According to DFT-r2SCAN, lithium metaborate in No. 62 has a crystal density of 2.16 g/cc, a formation energy with respect to competing phases of 22 meV/atom and an atomisation energy per atom of 5.90 eV per atom. In the lab, LiBO2 (phase not stated) shows a density of 2.18 g/cm³ (298 K, monoclinic).
According to DFT-r2SCAN, BaPbSi in No. 31 has a crystal density of 6.00 g/cc, a formation energy with respect to competing phases of 48 meV/atom and an atomisation energy per atom of 3.68 eV per atom.